Simulation summary

compound  symmetry  case  functional  remark  result
zinc-blende gallium phosphide  F-43m  Mg_Ga center, net charge -1 per defect, number density 1 x 10^20/cm^3, scattering by free charge carriers excluded  PBEsol (partly with r²SCAN force constants) + T-matrix and Boltzmann transport  the same calculation in r2SCAN missed its lab check on dopants that give free carriers; the defect's scattering is probably a little low  average phonon-defect scattering rate at 0.5 THz due to force-constant changes only 0.012 ns⁻¹; average phonon-defect scattering rate at 1 THz due to force-constant changes only 0.21 ns⁻¹; average phonon-defect scattering rate at 1.5 THz due to force-constant changes only 1.7 ns⁻¹; average phonon-defect scattering rate at 2 THz due to force-constant changes only 22 ns⁻¹; average phonon-defect scattering rate at 3 THz due to force-constant changes only 41 ns⁻¹
monoclinic gallium oxide  -  Ca_Ga center, octahedral Ga position, defect charge -1, N_defect = 1 x 10^20 cm^-3, carrier scattering of phonons omitted  PBEsol (partly with r²SCAN force constants) + T-matrix and Boltzmann transport  the same calculation in r2SCAN missed its lab check on dopants that give free carriers; the defect's scattering is probably a little low; the longest shear waves are probably too slow  average phonon-defect scattering rate at 1 THz due to force-constant changes only 0.32 ns⁻¹
diamond-cubic germanium  Fd-3m  Feᵢ center, defect density 1e20 cm-3, +1 charge state, 3 unpaired spins, electron-phonon scattering not included  HSE06 (partly with r²SCAN force constants) + T-matrix and Boltzmann transport  the same calculation in r2SCAN missed its lab check on dopants that give free carriers; leaves out scattering by the defect's spin or reorientation; rough, as its electronic state depends on the k-points; rough, as an atom is too loosely held to be harmonic  average phonon-defect scattering rate at 0.5 THz due to force-constant changes only 0.043 ns⁻¹; average phonon-defect scattering rate at 1 THz due to force-constant changes only 1.4 ns⁻¹; average phonon-defect scattering rate at 1.5 THz due to force-constant changes only 100 ns⁻¹; average phonon-defect scattering rate at 2 THz due to force-constant changes only 45 ns⁻¹; average phonon-defect scattering rate at 3 THz due to force-constant changes only 27 ns⁻¹; average phonon-defect scattering rate at 4 THz due to force-constant changes only 30 ns⁻¹
corundum (alumina)  -  Ru_Al center, net charge -1 per defect, number density 1 x 10^20/cm^3, scattering by free charge carriers excluded  r²SCAN + T-matrix and Boltzmann transport  this method missed its lab check on dopants that give free carriers; the defect's scattering is probably a little low  average phonon-defect scattering rate at 2 THz due to force-constant changes only 0.43 ns⁻¹; average phonon-defect scattering rate at 3 THz due to force-constant changes only 2.3 ns⁻¹; average phonon-defect scattering rate at 4 THz due to force-constant changes only 8.1 ns⁻¹; average phonon-defect scattering rate at 6 THz due to force-constant changes only 47 ns⁻¹; average phonon-defect scattering rate at 8 THz due to force-constant changes only 74 ns⁻¹; average phonon-defect scattering rate at 12 THz due to force-constant changes only 130 ns⁻¹
baddeleyite-type hafnium oxide  -  H_O center, threefold-coordinated O site, charge state -1, H displaced off-site on relaxation, free-carrier scattering neglected, defect concentration 1×10²⁰ cm⁻³  HSE06 (partly with r²SCAN force constants) + T-matrix and Boltzmann transport  the same calculation in r2SCAN missed its lab check on dopants that give free carriers; the defect's scattering is probably a little low; the change in the bonds probably reaches beyond the atoms calculated; the host's anharmonic force constants fit less well than usual; rough, as an atom is too loosely held to be harmonic  average phonon-defect scattering rate at 1.5 THz due to force-constant changes only 17 ns⁻¹; average phonon-defect scattering rate at 2 THz due to force-constant changes only 100 ns⁻¹; average phonon-defect scattering rate at 3 THz due to force-constant changes only 79 ns⁻¹; average phonon-defect scattering rate at 4 THz due to force-constant changes only 73 ns⁻¹; average phonon-defect scattering rate at 6 THz due to force-constant changes only 84 ns⁻¹; average phonon-defect scattering rate at 8 THz due to force-constant changes only 100 ns⁻¹
ZB gallium arsenide  -  Alᵢ center, net charge +3 per defect, number density 1 x 10^20/cm^3, scattering by free charge carriers excluded  HSE06 (partly with r²SCAN force constants) + T-matrix and Boltzmann transport  the same calculation in r2SCAN missed its lab check on dopants that give free carriers; the defect's scattering is probably a little low  average phonon-defect scattering rate at 0.5 THz due to force-constant changes only 0.0082 ns⁻¹; average phonon-defect scattering rate at 1 THz due to force-constant changes only 0.20 ns⁻¹; average phonon-defect scattering rate at 1.5 THz due to force-constant changes only 3.0 ns⁻¹; average phonon-defect scattering rate at 2 THz due to force-constant changes only 62 ns⁻¹; average phonon-defect scattering rate at 3 THz due to force-constant changes only 54 ns⁻¹; average phonon-defect scattering rate at 4 THz due to force-constant changes only 210 ns⁻¹
zinc-blende InP  F-43m  Ta on In's site, neutral, 2 unpaired electrons, 1e20 defects/cm³  HSE06 (partly with r²SCAN force constants) + T-matrix and Boltzmann transport  the same calculation in r2SCAN missed its lab check; leaves out scattering by the defect's spin or reorientation; from a small supercell, whose images affect the defect strongly  average phonon-defect scattering rate at 0.5 THz due to force-constant changes only 0.013 ns⁻¹; average phonon-defect scattering rate at 1 THz due to force-constant changes only 0.29 ns⁻¹; average phonon-defect scattering rate at 1.5 THz due to force-constant changes only 2.8 ns⁻¹; average phonon-defect scattering rate at 2 THz due to force-constant changes only 19 ns⁻¹; average phonon-defect scattering rate at 3 THz due to force-constant changes only 18 ns⁻¹
β-silicon carbide  -  Bi_Si center, net charge +1 per defect, number density 1 x 10^20/cm^3, scattering by free charge carriers excluded  r²SCAN + T-matrix and Boltzmann transport  this method missed its lab check on dopants that give free carriers; the defect's scattering is probably a little low  average phonon-defect scattering rate at 2 THz due to force-constant changes only 0.030 ns⁻¹; average phonon-defect scattering rate at 3 THz due to force-constant changes only 0.21 ns⁻¹; average phonon-defect scattering rate at 4 THz due to force-constant changes only 0.97 ns⁻¹; average phonon-defect scattering rate at 6 THz due to force-constant changes only 12 ns⁻¹; average phonon-defect scattering rate at 8 THz due to force-constant changes only 83 ns⁻¹; average phonon-defect scattering rate at 12 THz due to force-constant changes only 31 ns⁻¹
zinc-blende aluminum antimonide  -  Sn_Al center, net charge +1 per defect, number density 1 x 10^20/cm^3, scattering by free charge carriers excluded  HSE06 (partly with r²SCAN force constants) + T-matrix and Boltzmann transport  the same calculation in r2SCAN missed its lab check on dopants that give free carriers; the defect's scattering is probably a little low  average phonon-defect scattering rate at 0.5 THz due to force-constant changes only 0.0025 ns⁻¹; average phonon-defect scattering rate at 1 THz due to force-constant changes only 0.071 ns⁻¹; average phonon-defect scattering rate at 1.5 THz due to force-constant changes only 0.76 ns⁻¹; average phonon-defect scattering rate at 2 THz due to force-constant changes only 8.4 ns⁻¹; average phonon-defect scattering rate at 3 THz due to force-constant changes only 5.7 ns⁻¹
cubic boron arsenide  F-43m  Mgᵢ center, net charge +2 per defect, number density 1 x 10^20/cm^3, scattering by free charge carriers excluded  HSE06 (partly with r²SCAN force constants) + T-matrix and Boltzmann transport  the same calculation in r2SCAN missed its lab check on dopants that give free carriers; from a small supercell, whose images affect the defect strongly  average phonon-defect scattering rate at 1.5 THz due to force-constant changes only 0.091 ns⁻¹; average phonon-defect scattering rate at 2 THz due to force-constant changes only 0.31 ns⁻¹; average phonon-defect scattering rate at 3 THz due to force-constant changes only 2.0 ns⁻¹; average phonon-defect scattering rate at 4 THz due to force-constant changes only 12 ns⁻¹; average phonon-defect scattering rate at 6 THz due to force-constant changes only 85 ns⁻¹; average phonon-defect scattering rate at 8 THz due to force-constant changes only 89 ns⁻¹
wurtzite gallium nitride  P6₃mc  Ge_Ga center, net charge +1 per defect, number density 1 x 10^20/cm^3, scattering by free charge carriers excluded  r²SCAN + T-matrix and Boltzmann transport  this method missed its lab check on dopants that give free carriers; the defect's scattering is probably a little low  average phonon-defect scattering rate at 1 THz due to force-constant changes only 0.0034 ns⁻¹; average phonon-defect scattering rate at 1.5 THz due to force-constant changes only 0.018 ns⁻¹; average phonon-defect scattering rate at 2 THz due to force-constant changes only 0.061 ns⁻¹; average phonon-defect scattering rate at 3 THz due to force-constant changes only 0.38 ns⁻¹; average phonon-defect scattering rate at 4 THz due to force-constant changes only 1.9 ns⁻¹; average phonon-defect scattering rate at 6 THz due to force-constant changes only 11 ns⁻¹
zinc-blende boron phosphide  -  Sn_P center, net charge -1 per defect, number density 1 x 10^20/cm^3, scattering by free charge carriers excluded  r²SCAN + T-matrix and Boltzmann transport  this method missed its lab check on dopants that give free carriers  average phonon-defect scattering rate at 1.5 THz due to force-constant changes only 0.0066 ns⁻¹; average phonon-defect scattering rate at 2 THz due to force-constant changes only 0.020 ns⁻¹; average phonon-defect scattering rate at 3 THz due to force-constant changes only 0.11 ns⁻¹; average phonon-defect scattering rate at 4 THz due to force-constant changes only 0.41 ns⁻¹; average phonon-defect scattering rate at 6 THz due to force-constant changes only 6.6 ns⁻¹; average phonon-defect scattering rate at 8 THz due to force-constant changes only 44 ns⁻¹
bixbyite indium oxide  -  Sn_In center, indium site of S₆ point symmetry, charge q = +1, scattering from mobile carriers omitted, [defect] = 1 × 10²⁶ m⁻³  PBEsol (partly with r²SCAN force constants) + T-matrix and Boltzmann transport  the same calculation in r2SCAN missed its lab check on dopants that give free carriers; the defect's scattering is probably a little low  average phonon-defect scattering rate at 0.5 THz due to force-constant changes only 0.0021 ns⁻¹; average phonon-defect scattering rate at 1 THz due to force-constant changes only 0.032 ns⁻¹; average phonon-defect scattering rate at 1.5 THz due to force-constant changes only 0.16 ns⁻¹; average phonon-defect scattering rate at 2 THz due to force-constant changes only 0.54 ns⁻¹; average phonon-defect scattering rate at 3 THz due to force-constant changes only 6.9 ns⁻¹; average phonon-defect scattering rate at 4 THz due to force-constant changes only 11 ns⁻¹
rock-salt magnesium oxide  -  Br_O center, net charge +1 per defect, number density 1 x 10^20/cm^3, scattering by free charge carriers excluded  HSE06 (partly with r²SCAN force constants) + T-matrix and Boltzmann transport  the same calculation in r2SCAN missed its lab check on dopants that give free carriers; the defect's scattering is probably a little low  average phonon-defect scattering rate at 2 THz due to force-constant changes only 0.17 ns⁻¹; average phonon-defect scattering rate at 3 THz due to force-constant changes only 1.2 ns⁻¹; average phonon-defect scattering rate at 4 THz due to force-constant changes only 5.2 ns⁻¹; average phonon-defect scattering rate at 6 THz due to force-constant changes only 83 ns⁻¹; average phonon-defect scattering rate at 8 THz due to force-constant changes only 220 ns⁻¹; average phonon-defect scattering rate at 12 THz due to force-constant changes only 240 ns⁻¹
cubic boron nitride  -  Ni_B center, 1×10^20 uncharged defects per cm³, each with 3 unpaired electrons  HSE06 (partly with r²SCAN force constants) + T-matrix and Boltzmann transport  the same calculation in r2SCAN missed its lab check; leaves out scattering by the defect's spin or reorientation; from a small supercell, whose images affect the defect strongly  average phonon-defect scattering rate at 3 THz due to force-constant changes only 0.073 ns⁻¹; average phonon-defect scattering rate at 4 THz due to force-constant changes only 0.24 ns⁻¹; average phonon-defect scattering rate at 6 THz due to force-constant changes only 1.5 ns⁻¹; average phonon-defect scattering rate at 8 THz due to force-constant changes only 6.3 ns⁻¹; average phonon-defect scattering rate at 12 THz due to force-constant changes only 98 ns⁻¹; average phonon-defect scattering rate at 16 THz due to force-constant changes only 120 ns⁻¹
wurtzite aluminum nitride  P6₃mc  Fe_Al center, 1×10^20 uncharged defects per cm³, each with 5 unpaired electrons  PBEsol (partly with r²SCAN force constants) + T-matrix and Boltzmann transport  the same calculation in r2SCAN missed its lab check; leaves out scattering by the defect's spin or reorientation  average phonon-defect scattering rate at 2 THz due to force-constant changes only 0.091 ns⁻¹; average phonon-defect scattering rate at 3 THz due to force-constant changes only 0.43 ns⁻¹; average phonon-defect scattering rate at 4 THz due to force-constant changes only 1.3 ns⁻¹; average phonon-defect scattering rate at 6 THz due to force-constant changes only 8.4 ns⁻¹; average phonon-defect scattering rate at 8 THz due to force-constant changes only 27 ns⁻¹; average phonon-defect scattering rate at 12 THz due to force-constant changes only 26 ns⁻¹
wurtzite ZnO  P63mc  Mo on Zn's site, charge +4, no free-carrier scattering, 1e20 defects/cm³  PBEsol (partly with r²SCAN force constants) + T-matrix and Boltzmann transport  the same calculation in r2SCAN missed its lab check on dopants that give free carriers; the defect's scattering is probably a little low; the change in the bonds probably reaches beyond the atoms calculated; the longest shear waves are probably too slow; rough, as a distortion around the defect is nearly unstable  average phonon-defect scattering rate at 0.5 THz due to force-constant changes only 0.62 ns⁻¹; average phonon-defect scattering rate at 1 THz due to force-constant changes only 6.8 ns⁻¹
cubic diamond (carbon)  -  N_C center, net charge +1 per defect, number density 1 x 10^20/cm^3, scattering by free charge carriers excluded  HSE06 (partly with r²SCAN force constants) + T-matrix and Boltzmann transport  the same calculation in r2SCAN missed its lab check on dopants that give free carriers  average phonon-defect scattering rate at 4 THz due to force-constant changes only 0.0034 ns⁻¹; average phonon-defect scattering rate at 6 THz due to force-constant changes only 0.019 ns⁻¹; average phonon-defect scattering rate at 8 THz due to force-constant changes only 0.064 ns⁻¹; average phonon-defect scattering rate at 12 THz due to force-constant changes only 0.37 ns⁻¹; average phonon-defect scattering rate at 16 THz due to force-constant changes only 1.8 ns⁻¹; average phonon-defect scattering rate at 24 THz due to force-constant changes only 8.7 ns⁻¹
beta-silicon nitride  -  Ge_Si center, neutral charge state, defect density 1×10²⁰ cm⁻³  r²SCAN + T-matrix and Boltzmann transport  this method missed its lab check; this method makes the pure crystal's conductivity far too high  average phonon-defect scattering rate at 2 THz due to force-constant changes only 0.051 ns⁻¹; average phonon-defect scattering rate at 3 THz due to force-constant changes only 0.75 ns⁻¹; average phonon-defect scattering rate at 4 THz due to force-constant changes only 1.1 ns⁻¹; average phonon-defect scattering rate at 6 THz due to force-constant changes only 5.7 ns⁻¹; average phonon-defect scattering rate at 8 THz due to force-constant changes only 30 ns⁻¹; average phonon-defect scattering rate at 12 THz due to force-constant changes only 52 ns⁻¹
zinc-blende indium arsenide  F-43m  Mg_In center, net charge -1 per defect, number density 1 x 10^20/cm^3, scattering by free charge carriers excluded  PBEsol (partly with r²SCAN force constants) + T-matrix and Boltzmann transport  the same calculation in r2SCAN missed its lab check on dopants that give free carriers; the defect's scattering is probably a little low; the change in the bonds probably reaches beyond the atoms calculated; the host's gap nearly or wholly closes in this functional  average phonon-defect scattering rate at 0.5 THz due to force-constant changes only 0.054 ns⁻¹; average phonon-defect scattering rate at 1 THz due to force-constant changes only 2.6 ns⁻¹; average phonon-defect scattering rate at 1.5 THz due to force-constant changes only 22 ns⁻¹; average phonon-defect scattering rate at 2 THz due to force-constant changes only 18 ns⁻¹
zinc-blende AlP  F-43m  Si on Al's site, charge +1, no free-carrier scattering, 1e20 defects/cm³  r²SCAN + T-matrix and Boltzmann transport  this method missed its lab check on dopants that give free carriers; the defect's scattering is probably a little low  average phonon-defect scattering rate at 1 THz due to force-constant changes only 0.011 ns⁻¹; average phonon-defect scattering rate at 1.5 THz due to force-constant changes only 0.059 ns⁻¹; average phonon-defect scattering rate at 2 THz due to force-constant changes only 0.22 ns⁻¹; average phonon-defect scattering rate at 3 THz due to force-constant changes only 2.5 ns⁻¹; average phonon-defect scattering rate at 4 THz due to force-constant changes only 14 ns⁻¹; average phonon-defect scattering rate at 6 THz due to force-constant changes only 32 ns⁻¹
zinc-blende aluminum arsenide  F-43m  Sb_Al center, net charge +2 per defect, number density 1 x 10^20/cm^3, scattering by free charge carriers excluded  r²SCAN + T-matrix and Boltzmann transport  this method missed its lab check on dopants that give free carriers; the defect's scattering is probably a little low  average phonon-defect scattering rate at 0.5 THz due to force-constant changes only 0.0038 ns⁻¹; average phonon-defect scattering rate at 1 THz due to force-constant changes only 0.099 ns⁻¹; average phonon-defect scattering rate at 1.5 THz due to force-constant changes only 0.64 ns⁻¹; average phonon-defect scattering rate at 2 THz due to force-constant changes only 2.9 ns⁻¹; average phonon-defect scattering rate at 3 THz due to force-constant changes only 44 ns⁻¹; average phonon-defect scattering rate at 4 THz due to force-constant changes only 22 ns⁻¹
wurtzite beryllium oxide  -  Si_Be center, net charge +2 per defect, number density 1 x 10^20/cm^3, scattering by free charge carriers excluded  r²SCAN + T-matrix and Boltzmann transport  this method missed its lab check on dopants that give free carriers; the defect's scattering is probably a little low  average phonon-defect scattering rate at 3 THz due to force-constant changes only 0.12 ns⁻¹; average phonon-defect scattering rate at 4 THz due to force-constant changes only 0.42 ns⁻¹; average phonon-defect scattering rate at 6 THz due to force-constant changes only 2.4 ns⁻¹; average phonon-defect scattering rate at 8 THz due to force-constant changes only 8.5 ns⁻¹; average phonon-defect scattering rate at 12 THz due to force-constant changes only 62 ns⁻¹; average phonon-defect scattering rate at 16 THz due to force-constant changes only 170 ns⁻¹
indium gallium zinc oxide  R3m  Ti_Zn center, modeled as ordered, q = +2 defects at 1E20/cm³, no phonon scattering by electrons or holes  HSE06 (partly with r²SCAN force constants) + T-matrix and Boltzmann transport  the same calculation in r2SCAN missed its lab check on dopants that give free carriers; the defect's scattering is probably a little low; the real, disordered material conducts heat much less well  average phonon-defect scattering rate at 0.5 THz due to force-constant changes only 0.021 ns⁻¹; average phonon-defect scattering rate at 1 THz due to force-constant changes only 0.35 ns⁻¹; average phonon-defect scattering rate at 1.5 THz due to force-constant changes only 2.3 ns⁻¹; average phonon-defect scattering rate at 2 THz due to force-constant changes only 18 ns⁻¹; average phonon-defect scattering rate at 3 THz due to force-constant changes only 57 ns⁻¹; average phonon-defect scattering rate at 4 THz due to force-constant changes only 47 ns⁻¹
rutile GeO2  P42/mnm  N on O's site, neutral, 1 unpaired electron, 1e20 defects/cm³  r²SCAN + T-matrix and Boltzmann transport  this method missed its lab check; leaves out scattering by the defect's spin or reorientation  average phonon-defect scattering rate at 1.5 THz due to force-constant changes only 0.030 ns⁻¹; average phonon-defect scattering rate at 2 THz due to force-constant changes only 0.093 ns⁻¹; average phonon-defect scattering rate at 3 THz due to force-constant changes only 0.53 ns⁻¹; average phonon-defect scattering rate at 4 THz due to force-constant changes only 3.0 ns⁻¹; average phonon-defect scattering rate at 6 THz due to force-constant changes only 11 ns⁻¹; average phonon-defect scattering rate at 8 THz due to force-constant changes only 7.0 ns⁻¹
zinc-blende ZnSe  F-43m  Be_Zn center, neutral charge state, defect density 1×10²⁰ cm⁻³  HSE06 (partly with r²SCAN force constants) + T-matrix and Boltzmann transport  the same calculation in r2SCAN missed its lab check; a lower structure may have been missed; this charge state may not be the stable one  average phonon-defect scattering rate at 0.5 THz due to force-constant changes only 0.011 ns⁻¹; average phonon-defect scattering rate at 1 THz due to force-constant changes only 0.27 ns⁻¹; average phonon-defect scattering rate at 1.5 THz due to force-constant changes only 2.5 ns⁻¹; average phonon-defect scattering rate at 2 THz due to force-constant changes only 14 ns⁻¹; average phonon-defect scattering rate at 3 THz due to force-constant changes only 41 ns⁻¹
diamond cubic silicon  -  Niᵢ center, neutral charge state, defect density 1×10²⁰ cm⁻³  HSE06 (partly with r²SCAN force constants) + T-matrix and Boltzmann transport  the same calculation in r2SCAN missed its lab check; rough, as an atom is too loosely held to be harmonic  average phonon-defect scattering rate at 1 THz due to force-constant changes only 0.015 ns⁻¹; average phonon-defect scattering rate at 1.5 THz due to force-constant changes only 0.082 ns⁻¹; average phonon-defect scattering rate at 2 THz due to force-constant changes only 0.31 ns⁻¹; average phonon-defect scattering rate at 3 THz due to force-constant changes only 3.8 ns⁻¹; average phonon-defect scattering rate at 4 THz due to force-constant changes only 51 ns⁻¹; average phonon-defect scattering rate at 6 THz due to force-constant changes only 82 ns⁻¹
hexagonal indium nitride  -  Hᵢ center, net charge +1 per defect, number density 1 x 10^20/cm^3, scattering by free charge carriers excluded  PBEsol (partly with r²SCAN force constants) + T-matrix and Boltzmann transport  the same calculation in r2SCAN missed its lab check on dopants that give free carriers; the defect's scattering is probably a little low; from a small supercell, whose images affect the defect strongly; the host's gap nearly or wholly closes in this functional; rough, as an atom is too loosely held to be harmonic  average phonon-defect scattering rate at 0.5 THz due to force-constant changes only 0.018 ns⁻¹; average phonon-defect scattering rate at 1 THz due to force-constant changes only 0.36 ns⁻¹; average phonon-defect scattering rate at 1.5 THz due to force-constant changes only 3.1 ns⁻¹; average phonon-defect scattering rate at 2 THz due to force-constant changes only 30 ns⁻¹; average phonon-defect scattering rate at 3 THz due to force-constant changes only 41 ns⁻¹; average phonon-defect scattering rate at 4 THz due to force-constant changes only 29 ns⁻¹